Computed values

Task: estimate the r²SCAN result for C5 Nb2 Ta4 in C2/m.
Answer: net magnetization 0.00 Bohr magnetons per atom

Q: What does r2SCAN+DMFT at 600 K with a fixed double counting, paramagnetic, with an assumed rate for phonons give for Co15 La2 Mn2 in R-3m?
A: The DMFT resistivity at 600 K is 84 μΩ cm and the DMFT Seebeck coefficient at 600 K is 0.1 μV K⁻¹.

Task: estimate the r²SCAN result for Ti4AsN3 in P63/mmc.
Answer: mass per unit volume 5.79 g/cm³, E_hull (compound itself excluded from the hull) 69 meV/atom, cohesion energy 6.15 eV/atom and DOS at the Fermi level 0.31 per eV per atom

Q: What does r²SCAN give for HfAsTe in Immm?
A: The modulus of rigidity is 64 GPa and the Young modulus is 154 GPa.